Simulation summary

formula	symmetry	system	theory	result
CsCdNpTe$_{3}$	Cmcm, No. 63	neptunium-237 Mössbauer spectra	r²SCAN+rVV10	Np isomer shift relative to NpAl$_{2}$ 25 mm/s
Cs$_{2}$RhNp$_{2}$Se$_{6}$	P$\bar{1}$, No. 2	neptunium-237 Mössbauer spectra	r²SCAN+rVV10	Np isomer shift relative to NpAl$_{2}$ 8 mm/s
Sr$_{2}$NpO$_{2}$N$_{2}$	I4/mmm, No. 139	neptunium-237 Mössbauer spectra	r²SCAN	Np isomer shift relative to NpAl$_{2}$ -58 mm/s
AcNpO$_{4}$(OH)$_{2}$	P$\bar{1}$, No. 2	neptunium-237 Mössbauer spectra	r²SCAN	Np isomer shift relative to NpAl$_{2}$ -81 mm/s; e²qQ for Np -127.69 mm/s; electric field gradient V$_{zz}$ at Np -65.3 ×10²¹ V/m²; Np-site field-gradient asymmetry parameter 0.73
Rb$_{2}$Cr$_{2}$NpS$_{6}$	C2/m, No. 12	neptunium-237 Mössbauer spectra	r²SCAN	Np isomer shift relative to NpAl$_{2}$ -5 mm/s
RaNp$_{2}$F$_{11}$	Ibam, No. 72	neptunium-237 Mössbauer spectra	r²SCAN	Np isomer shift relative to NpAl$_{2}$ -23 mm/s
BaBeNpN$_{3}$	P$\bar{1}$, No. 2	neptunium-237 Mössbauer spectra	r²SCAN	Np isomer shift relative to NpAl$_{2}$ -28 mm/s
KCdNpCl6	P-31c	237Np Mössbauer spectrum	r²SCAN	Np isomer shift relative to NpAl$_{2}$ 29 mm/s